{"compound": "Ba3Mo2O7", "space_group": "I4/mmm, No. 139", "method": "r²SCAN0", "cell volume per atom [Å3/atom]": 14.7}
{"compound": "Mg2VO3", "space_group": "P-3m1, No. 164", "method": "r²SCAN+U", "thermal-conductivity-weighted median phonon mean free path Λ_50 at room temperature (Boltzmann transport, r2SCAN with Hubbard U) [nm]": 27.3, "4-phonon to total scattering rate ratio τ_4ph⁻¹/τ_tot⁻¹ for heat-carrying modes (phonon BTE, r2SCAN+U, 300 K) [%]": 7.0}
{"compound": "Sr2Pd2Au15", "space_group": "R-3m", "method": "r²SCAN", "net spin moment [Bohr magnetons per atom]": 0.00}
{"compound": "KBaAg2Te4", "space_group": "I4mm, No. 107", "method": "r²SCAN+rVV10", "net spin moment [Bohr magnetons per atom]": 0.00}
{"compound": "Fe3Ga4 (110) surface", "space_group": "C2/m, No. 12", "method": "r²SCAN", "electron work function [eV]": 4.48}
{"compound": "VTe2", "space_group": "C2/m, No. 12", "method": "r²SCAN+rVV10", "average interband ε_2 from 800 to 2500 nm": 17.0, "average 700–1350 nm optical absorption per particle volume for a small spherical nanoparticle in water [μm² per μm³]": 5.7, "average 400–700 nm optical absorption per particle volume for a small spherical nanoparticle in water [μm² per μm³]": 15.1}
{"compound": "CdInSbTe", "space_group": "R3m, No. 160", "method": "strained cells' levels (r²SCAN, without spin-orbit coupling)", "deformation potential constant E_1 for electrons [eV]": 6.4}
{"compound": "MnFe7", "space_group": "Pmmm, No. 47", "method": "r²SCAN", "net spin moment [Bohr magnetons per atom]": 2.79}
{"compound": "ZnGeAsP", "space_group": "I212121, No. 24", "method": "r²SCAN", "a-axis lattice thermal conductivity at room temperature (r2SCAN, phonon BTE) [W m⁻¹ K⁻¹]": 22.22, "b-axis lattice thermal conductivity at room temperature from the Boltzmann transport equation with r2SCAN [W m⁻¹ K⁻¹]": 23.24, "c-axis κ_lat at room temperature from first-principles Boltzmann transport (r²SCAN) [W m⁻¹ K⁻¹]": 22.04, "phonon mean free path at 50% cumulative lattice thermal conductivity at room temperature (BTE, r2SCAN) [nm]": 288.7, "isotopically pure average lattice thermal conductivity at room temperature (r2SCAN, BTE) [W m⁻¹ K⁻¹]": 23.43, "fractional four-phonon contribution to the inverse lifetime of heat-carrying phonons at room temperature from Boltzmann transport theory at the r2SCAN level [%]": 8.0}
{"compound": "SmZnAsO", "space_group": "P4/nmm, No. 129", "method": "HSE", "remark": "without spin-orbit coupling", "HSE06 conduction-band complexity factor": 4.4, "smallest principal electron effective mass (HSE06) [m_e]": 0.21, "HSE06 conduction-band effective mass in the heavy-mass direction [m_e]": 1.28, "smallest HSE06-calculated vertical energy difference between the electron band and the next band near the CB edge [eV]": 0.00, "assured n-type complexity factor calculated with the HSE06 hybrid functional": 4.4, "assured electron density-of-states effective mass (HSE06) [m_e]": 0.77}
{"compound": "FeSi-type RuSi", "method": "r²SCAN", "a-axis lattice thermal conductivity at room temperature (r2SCAN, phonon BTE) [W m⁻¹ K⁻¹]": 15.94, "b-axis lattice thermal conductivity at room temperature from the Boltzmann transport equation with r2SCAN [W m⁻¹ K⁻¹]": 15.94, "c-axis κ_lat at room temperature from first-principles Boltzmann transport (r²SCAN) [W m⁻¹ K⁻¹]": 15.94, "phonon mean free path at 50% cumulative lattice thermal conductivity at room temperature (BTE, r2SCAN) [nm]": 72.5, "isotopically pure average lattice thermal conductivity at room temperature (r2SCAN, BTE) [W m⁻¹ K⁻¹]": 16.60, "fractional four-phonon contribution to the inverse lifetime of heat-carrying phonons at room temperature from Boltzmann transport theory at the r2SCAN level [%]": 3.6}
{"compound": "mu-Nb6Co7", "space_group": "R-3m, No. 166", "method": "r²SCAN", "formation energy from the elements [eV atom⁻¹]": -0.08}
{"compound": "LaIn3", "space_group": "Pm-3m, No. 221", "method": "r²SCAN+rVV10", "G [GPa]": 32, "Young's modulus [GPa]": 82}
{"compound": "RbGaI3", "space_group": "P21/c, No. 14", "method": "r²SCAN", "cell volume per atom [Å3/atom]": 45.1}
{"compound": "LiZnGaSe3", "space_group": "Cm, No. 8", "method": "r²SCAN+rVV10", "G [GPa]": 22, "Young's modulus [GPa]": 58}
{"compound": "AgIn3Sb2Te2", "space_group": "P-4m2", "method": "Boltzmann equation in r²SCAN+rVV10", "off-diagonal fraction κ_OD/κ_L at room temperature (BTE, r2SCAN) [%]": 2.98, "mean fractional phonon linewidth at room temperature from r²SCAN Boltzmann transport calculations [%]": 2.71}
{"compound": "Pb4ZrTi3O12", "space_group": "I4mm, No. 107", "method": "r²SCAN", "a-axis lattice thermal conductivity at room temperature (r2SCAN, phonon BTE) [W m⁻¹ K⁻¹]": 2.37, "b-axis lattice thermal conductivity at room temperature from the Boltzmann transport equation with r2SCAN [W m⁻¹ K⁻¹]": 2.37, "c-axis κ_lat at room temperature from first-principles Boltzmann transport (r²SCAN) [W m⁻¹ K⁻¹]": 1.43, "phonon mean free path at 50% cumulative lattice thermal conductivity at room temperature (BTE, r2SCAN) [nm]": 5.3, "isotopically pure average lattice thermal conductivity at room temperature (r2SCAN, BTE) [W m⁻¹ K⁻¹]": 2.06, "fractional four-phonon contribution to the inverse lifetime of heat-carrying phonons at room temperature from Boltzmann transport theory at the r2SCAN level [%]": 24.0}
{"compound": "strontianite (SrCO3)", "method": "HSE", "κ_L along the highest-κ_L direction (BTE, HSE06, 300 K) [W m⁻¹ K⁻¹]": 2.56}
{"compound": "SrMgCoN2 (11-1) surface", "space_group": "C2/m, No. 12", "method": "r²SCAN", "surface formation energy [J/m^2]": 0.77}
{"compound": "AgBC4N4", "space_group": "P-43m, No. 215", "method": "r²SCAN", "bulk modulus B_0 [GPa]": 37}
{"compound": "MgHgO2", "space_group": "R-3m", "system": "(01-12) surface", "method": "r²SCAN", "E_vac − E_VBM [eV]": 6.07}
{"compound": "HfTa3C4 (201) surface", "space_group": "Cmmm, No. 65", "method": "GGA-PBEsol", "electron work function [eV]": 3.53}
{"compound": "NaZnSb2", "space_group": "Pmmn, No. 59", "method": "r²SCAN+rVV10", "volumetric mass density [g/cm3]": 5.28, "energy relative to the most stable decomposition products [meV/atom]": 74, "E_coh [eV atom⁻¹]": 2.33, "Fermi-level density of states [per eV per atom]": 0.25}
{"compound": "Cu2CdSnSe2S2", "space_group": "C2, No. 5", "method": "r²SCAN+rVV10", "net spin moment [Bohr magnetons per atom]": 0.00}
{"compound": "GaAl7N8", "space_group": "Cm, No. 8", "method": "Boltzmann equation in r²SCAN", "κ_L anisotropy (max/min) at room temperature from the r²SCAN phonon BTE": 1.18, "smallest principal value of the lattice thermal conductivity tensor at room temperature from the Boltzmann transport equation with r²SCAN [W m⁻¹ K⁻¹]": 124.81, "mean fractional phonon linewidth at room temperature from r²SCAN Boltzmann transport calculations [%]": 0.20, "isotropic average of the lattice thermal conductivity at room temperature at the r2SCAN level [W m⁻¹ K⁻¹]": 139.12}
{"compound": "LiRuO3 (01-12) surface", "space_group": "R3c, No. 161", "method": "r²SCAN", "remark": "may be polar", "surface formation energy [J/m^2]": 1.30}
{"compound": "5H-CaAlSi", "method": "time-dependent r²SCAN", "TDDFT principal electron energy-loss peak position [eV]": 14.1}
{"compound": "Mg2ScCr3S8", "space_group": "R-3m, No. 166", "method": "r²SCAN+rVV10", "cell volume per atom [Å3/atom]": 19.3}
{"compound": "Lu4Zr3O12 (01-2) surface", "space_group": "P-1, No. 2", "method": "r²SCAN", "surface formation energy [J/m^2]": 1.07}
{"compound": "Ta8Mo", "space_group": "I4/mmm", "system": "(301) surface", "method": "r²SCAN", "surface formation energy [J/m^2]": 2.61}
{"compound": "AgCd2GaSe2S2", "space_group": "Cm, No. 8", "system": "temperature: 300, mass of: Ag, mass: 63.5", "method": "Boltzmann equation in r²SCAN+rVV10, with Ag's mass set to 63.5", "κ_l,avg (300 K, BTE, r2SCAN, mass of one element modified) [W m⁻¹ K⁻¹]": 1.14, "largest principal value of the r2SCAN BTE lattice thermal conductivity tensor at room temperature with the mass of one element artificially altered [W m⁻¹ K⁻¹]": 1.38, "r2SCAN BTE phonon thermal conductivity κ_ph in the direction of poorest heat conduction at room temperature, with one element assigned a different mass [W m⁻¹ K⁻¹]": 0.89, "κ_L,max/κ_L,min at room temperature (r²SCAN, BTE, mass of one element modified)": 1.54, "direction-averaged κ_L at room temperature without isotope scattering (r2SCAN phonon BTE, modified atomic mass for one element) [W m⁻¹ K⁻¹]": 1.14, "r²SCAN BTE mode-averaged phonon linewidth normalized by frequency at room temperature with mass substitution on one element [%]": 4.60}
{"compound": "cubic CaZrF6", "space_group": "Fm-3m, No. 225", "method": "r²SCAN", "formation energy from the elements [eV atom⁻¹]": -4.13}